Calculated properties

* clean Rh(111), Cl atom (in Cl2OW; bonded to W) of reacted WOCl4 (split into Cl2OW (on Rh) and 2 × Cl (on Rh)), adsorbed at an areal density of 1.01/nm²: r2SCAN ΔSCF on r2SCAN+rVV10 geometries (remark: not checked against measurements; other products may be lower) BE(Cl 2p3/2) + Φ(adsorbate-free surface) − BE(Cl 2p3/2, Cl bonded to W in WOCl4 gas) -2.20 eV, Cl 2p3/2 BE shift, initial-state part (adsorbate-free surface WF added, reference: Cl bonded to W in gas-phase WOCl4) -0.10 eV, Cl 2p3/2 BE shift due to final-state effects, referenced to Cl bound to W in WOCl4 vapor (WF of the adsorbate-free surface added to the BE) -2.10 eV
* clean Pd(111), surface Pd atom (bonded to 9 Pd, and to C of the adsorbate; 0.2 Å above the adsorbate-free surface's top heavy atom) beside intact adsorbed pyridine, adsorbed at an areal density of 0.95/nm²: r2SCAN ΔSCF on r2SCAN+rVV10 geometries (remark: its lab check passed, but had no case like this) Pd 3d5/2 core-level binding energy (CLBE, Fermi-level reference, aligned to one measured peak) 335.42 eV, EB(Pd 3d5/2) − EB(substrate Pd 3d5/2) 0.33 eV, initial-state part of BE(Pd 3d5/2) − BE(substrate Pd 3d5/2) -0.09 eV, ΔBE_final(Pd 3d5/2) vs. substrate peak 0.42 eV
* amorphous In-Ga-Zn oxide (In:Ga:Zn = 2:1:3), O atom (neighbours In at 2.00 Å (which has 6 O), In at 2.10 Å (6 O), In at 2.10 Å (5 O); 3.4 Å from the defect) at an O vacancy (charge 0; the missing O was bonded to 2 In and 2 Zn; nearest metals Zn at 1.6 Å, In at 1.7 Å, In at 2.4 Å, Zn at 2.4 Å and Zn at 3.7 Å), 1 eV broadening, energy scale calibrated to ZnO's measured peak: LAK with a full core hole on r2SCAN geometries (remark: such values missed their lab check; a learned potential made the glass) O K-edge absorption threshold (taken at a cross-section of 0.25 Mb) 531.28 eV, E_centroid (O K-edge XAS, 528–548 eV) 538.28 eV, position of the 1st of 3 absorption peaks at the O K edge 532.8 eV, E_peak (O K-edge XAS, 2nd of 3 peaks) 537.5 eV, O K-edge XANES peak position (peak 3 of 3) 539.7 eV
* decomposition of surface-bound CH3CH2OH to surface-bound CH2CH2OH and H on Ru(0001) with 2.0 coadsorbed CH2CHCHCH2 per nm², surface cell area 1.02 nm²: rev-vdW-DF2 length of the breaking C-H bond in the transition state 1.50 Å, imaginary frequency of the transition state (magnitude, rigid slab) 951 cm^-1, q_Bader(ads) at the TS -0.20 e, ΔZPE‡ (forward) -0.15 eV
* zinc-blende Si0.5Ge0.5, P on the Ge site (PGe), an ordered alloy, charge +1, Td symmetry, local vibrational mode: the highest of 2, 3-fold degenerate: r2SCAN meta-GGA harmonic wavenumber 424 cm^-1, harmonic vibrational frequency (64-site supercell, single k-point) 427 cm^-1
* gaseous Ni(EtCp)(HCOO): r2SCAN-D4//ωB97X-D3(BJ) (remark: the singlet is spin-contaminated, so the true gap may be twice this) ES − ET 13.1 kJ mol⁻¹
* Mo (space group Im-3m), pair of off-center substitutional F atoms on Mo sites, supercell with 108 lattice sites: r2SCAN meta-GGA (remark: this method missed its lab check on indium's pairs in Cu and Ag; may include binding to the vacancy beside F; the two sharing one site, which wasn't tried, may be lower; the interaction reaches far, so further shells and periodic images may matter) maximum binding energy among the configurations examined (attraction positive) 2.121 eV
* NH2- and NH-covered beta-phase Si3N4(0001) (6.0 and 6.0 per nm², respectively), C atom (in C4H14N3Zr; bonded to 3 H and N; one of 4 alike) of the adsorbed product of the step N-Zr(NMe2)3* + NH3 → N-Zr(NH2)(NMe2)2* + HNMe2 (earlier: Zr(NMe2)4 binds at N-H and loses NMe2 as HNMe2), adsorbed at an areal density of 0.67/nm²: PBEsol ΔSCF on r2SCAN+rVV10 geometries (remark: not checked against measurements; the product may have lower forms) ΔEB(C 1s) referenced to the mean of 8 C atoms bonded to 3 H and N in gas-phase TDMAZ -1.67 eV
* the aqueous cleavage of the Hf-O bond of Hf(OH)3-OHf(OH)3 (a cluster model of HfO2) by water, 1 further explicit water, in pure water, hydrolysis: LC-ωPBE-D3(BJ)/SMD//B3LYP-D4 (remark: this method missed its lab check; the metal has fewer neighbors than in many solids, so may react far more easily than its film; the metal may hold too few waters; ωB97M-V's barriers on metals are below measured ones; forms with a further bridge, which can be much lower, were left out) Gibbs free energy barrier at 25 °C (largest rise from the reactants or any preceding minimum) 46.0 kJ mol⁻¹, log10(k_Eyring/s⁻¹) per bond at 25 °C in pure water 4.7
* the gas-phase dissociation AsMe2(SiMe3) → AsMe2 + SiMe3: PBE0-D3(BJ)//ωB97X-D3(BJ) (remark: not checked against measurements) bond dissociation energy D_0 2.77 eV
* InGaZnO4 quenched into the amorphous state at 270 K ps⁻¹, O atom (neighbours Zn at 1.94 Å (which has 4 O), Ga at 1.95 Å (5 O), In at 2.15 Å (6 O), In at 2.24 Å (6 O)), non-defective cell, melt-quench realization 3, spectrum broadened by 1 eV, photon energies calibrated using the experimental ZnO peak: LAK with a full core hole on r2SCAN geometries (remark: not checked against measurements; a learned potential made the glass) O K-edge absorption intensity at the top of peak 1 of 3 (as a cross section) 0.90 Mb, O K-edge absorption cross section at the 2nd of 3 peaks 0.91 Mb, peak absorption cross section σ_peak at the oxygen K edge (3rd peak out of 3) 0.70 Mb
* single tin adatom on a bare TaC(100) surface, adsorption only, no surface reaction: DFT (PBEsol) (remark: the same calculation in r2SCAN+rVV10 missed its lab check; the program warned about an electronic state) atomic binding energy to the surface, referenced to the atom in vacuum (positive if bound) 3.79 eV
* cyclo[CH2CH2CH2CHCH] adsorbed on Mo/N-terminated β-Mo2N(001): rev-vdW-DF2 minimum bond length from adsorbed-species carbon to surface molybdenum 2.21 Å, minimum bond length from adsorbed-species hydrogen to surface molybdenum 2.09 Å, r_max(C–C), adsorbate-internal bonds 1.54 Å, C–H bond distance in the adsorbate 1.14 Å
* clean InAs(110), N atom (in C2H6N; bonded to 2 C, and to In of the surface) of the adsorbed product of the step Hf(NMe2)4 → Hf(NMe2)3* + NMe2*, adsorbed at an areal density of 0.64/nm²: PBEsol ΔSCF on r2SCAN+rVV10 geometries (remark: not checked against measurements; the product may have lower forms) core-level shift (CLS) of N 1s referenced to the N atom with 2 C and one Hf as nearest neighbors in an isolated Hf(NMe2)4 molecule -1.31 eV
* surface step SiICH3* → CH3* + SiI* on molybdenum/silicon-terminated tetragonal MoSi2(110): r2SCAN+rVV10//rev-vdW-DF2 (remark: the same calculation in rev-vdW-DF2 missed its lab check) forward activation barrier from the adsorbed reactant 1.86 eV
* a free-standing (001) film of 6 cation layers cut from polar orthorhombic (Pca21) ZrO2, polar axis c, 1×2 cell, with 2 × (OH⁻ added on the positive face and H⁺ added on the negative face), doped with 1 Mg for Zr and 1 O vacancy per 53 Å² cell, dopants in the middle layers: r2SCAN on r2SCAN+rVV10 geometries (remark: not checked against measurements; the doped film is only metastable; includes a rearrangement of a face) E_sol, Mg from rock-salt MgO, monoclinic ZrO2 given off 0.576 eV per Mg
* the reaction AlH(CH3)2* → Al(CH3)2* + H* on Al-terminated Al3Ti(110) precovered with 17.1 Al per nm², 1.4 nm² cell: rev-vdW-DF2 (remark: this method missed its lab check on clean surfaces' barriers) forward activation barrier from the adsorbed reactant 0.44 eV, reverse activation barrier from the separately adsorbed products 0.26 eV, transition-state energy referenced to the vapor-phase reactant -0.74 eV, coverage-induced shift of the transition-state energy from its clean-surface value, both relative to the gas phase 0.36 eV
* Ga-doped MgZnO2 (Pmc2₁) with 3.12% of the Zn sites replaced by Ga (6.6×10²⁰ cm⁻³), long-range-ordered alloy, regularly spaced neutral dopants, constrained to the pristine r2SCAN cell, no SO coupling: TASK on r2SCAN geometries (remark: not checked against measurements) number of free electrons per dopant atom 1
* monoclinic O2Zr (space group P21/c), Si-Sr pair (SiZr–SrZr), charge state -2, C1 symmetry: RPBE at r2SCAN's lattice (remark: the structure may be metastable in r2SCAN) average distance between the defect Si atom and 4 neighboring O atoms 1.656 Å
* the reaction Si3H8* → SiH3SiH2* + SiH3* on Si-terminated TaSi2(10-12) precovered with 3.9 N(CH3)2 per nm², 1.53 nm² cell: harmonic transition-state theory on rev-vdW-DF2 (remark: this method missed its lab check on clean surfaces' barriers; the surface itself rearranges; an adsorbed state may be short-lived; the layer rearranges into a higher form than its reference, and a lower one may exist; only an estimate, as no saddle converged) log10 of the site-normalized backward rate constant in s⁻¹ at unit coverages, 300 °C -4.9
* BN (space group F-43m), Cr on B's site, net spin 4 μB at charge -1 and 5 μB at charge -2: HSE06 hybrid DFT (remark: the carrier changes its orbital on the way; such barriers missed their lab check, and real ones can be far lower) height of the crossing point above the initial-state minimum in the configuration coordinate diagram, electron capture at q = -1 0.06 eV, Marcus barrier for electron capture in charge state -1 0.06 eV
* polar Pca2₁ Hf0.5Zr0.5O2 with cation-site fractions of 3.12% Si and 3.12% Ce, zero stress, single Hf15Zr15SiCeO64 SQS, single domain, axis 1 ∥ long axis, axis 3 ∥ P (fluorite reference): r2SCAN meta-GGA (remark: not checked against measurements) piezoelectric modulus d33 -1.3 pm/V, piezoelectric modulus d31 -3.6 pm/V, piezoelectric modulus d32 -2.5 pm/V, piezoelectric modulus d15 -2.4 pm/V, piezoelectric modulus d24 8.7 pm/V, substrate-clamped piezoelectric response d33,f along c -3.21 pm/V
* clean GaSb(110) surface, etch step *Ga + *SbH2 + HCl(g) → *Ga-Cl + SbH3(g) (HCl turning SbH2 into SbH3; once the site has reacted with 2 HCl), 1.58 nm² surface cell: r2SCAN+rVV10 (remark: its k-points omit Γ, so the gap may be too wide) computed initial thin-slab band gap including surface states 1.32 eV, computed gap between the highest occupied and lowest unoccupied levels of the thin slab, surface states included, after the step and loss of any gaseous product 1.27 eV
* gas-phase oxidative addition TaHCp2 + Cl2 → TaHCp2Cl2: ωB97X-D3(BJ) net charge on the Ta atom in reactant 1 by Hirshfeld partitioning 0.24 e, reactive chlorine–chlorine bond length in the second reactant 1.98 Å, bond order (Mayer) of the second reactant's Cl-Cl bond involved in the reaction 1.10, Hirshfeld charge q(Cl) at the reaction centre of the second reactant 0 e
* m-HfO2(-111) fluorinated to 18.3 F atoms/nm², one impact of a neutral 75 eV Ar atom, at normal incidence onto a 0 K slab, aimed 0.1 Å from the highest Hf, flight line 0.54 Å from F (1.8 Å above the top) and 0.10 Å from Hf (at the top), depth below the top host atom, heights above it negative: r2SCAN molecular dynamics (remark: one trajectory, not a mean) kinetic energy of the substrate at t = 154.3 fs 13.61 eV, kinetic energy of the substrate at t = 488.7 fs 7.71 eV
* Al3Hf (space group I4/mmm), isolated [100] wire in vacuum, 1.15 nm in diameter,, Al3Ti-type (D022), 24 atoms per axial period, composition Al18Hf6: r2SCAN meta-GGA (remark: this method missed its lab check on elements' work functions; partly reconstructed from the ideal cut) Φ 3.90 eV
* Al2Pt (space group Fm-3m), cubic fluorite, constant equitriaxial tension of 2 GPa plus stretching along [100], other σ components relaxed, Δσ and Δε taken from the equitriaxial state: DFT (PBEsol) (remark: past the first instability in r2SCAN) σ_true at 40% tensile strain 32.3 GPa, σ_true at 42.5% tensile strain 33.6 GPa, σ_true at 45% tensile strain 34.5 GPa, σ_true at 47.5% tensile strain 35.2 GPa, σ_true at 50% tensile strain 35.7 GPa, σ_true at 52.5% tensile strain 35.9 GPa
* α-quartz SiO2(10-10) carrying 7.6 nm⁻² of vicinal silanols, surface O atom (bonded to H and Si, and to In of the adsorbate; donating an H bond to O; level with the adsorbate-free surface's top heavy atom) beside intact adsorbed InMe3, adsorbed at an areal density of 0.76/nm²: r2SCAN+rVV10 O–H bond length 0.99 Å, O–Si bond length 1.62 Å, O–In bond length to the adsorbate 2.38 Å, hydrogen-bond distance from the donated H to the O acceptor 1.62 Å
* regular Si atom (as a self-trapping site) near the interface of SiO2 on Si3N4, d = 5.4 Å from interface 1 into a-Si3N4, local coordination 4 × N: HISS (remark: one site in one model; shallow levels aren't counted; the carrier is trapped on other atoms nearby) stable charge state at the VBM of amorphous Si3N4 0.00 e, defect charge state with the Fermi level at the conduction band edge of amorphous Si3N4 -2 e
* zinc-blende ZnSe (space group F-43m), Fe on Zn's site, in its lowest form at each charge: HSE06 hybrid DFT (remark: a doubtful electronic state; not checked against measurements) formation energy change ΔE_form of the defect in charge state 0 for a -1.5% hydrostatic change in cell volume 11 meV, formation energy change ΔE_form of the defect in charge state 0 for a +1.5% hydrostatic change in cell volume -11 meV, E_form(ε_biax = -2%) − E_form(ε_biax = 0), (001) plane, q = 0 -5 meV, change in defect formation energy at -1% strain under uniaxial stress along [110], charge state 0 -1 meV, change in defect formation energy at +1% strain under uniaxial stress along [110], charge state 0 0 meV
* AlSc (space group Pm-3m): RPBE on rescaled r2SCAN geometries (remark: not checked against measurements) bulk ballistic conductance per unit area along [1-10] at 300 K 0.388 ×10¹⁵ S/m²
* amorphous indium gallium zinc oxide with an atomic ratio of In:Ga:Zn = 3:2:1, O atom (bonded to 3 In and 1 Zn; 3.24 Å from the defect) at interstitial H (charge -1; as a hydroxyl; nearest metals Ga at 2.4 Å, Ga at 2.5 Å, Zn at 2.5 Å, In at 2.7 Å and In at 2.7 Å): r2SCAN meta-GGA (remark: such values missed their lab check; a learned potential made the glass; it may ionize in a larger cell; metals trap two of the electrons, and in HSE06 such forms are almost never as stable as charge +1) ¹⁷O quadrupolar coupling constant C_Q 2.12 MHz, quadrupolar asymmetry parameter ηQ 0.72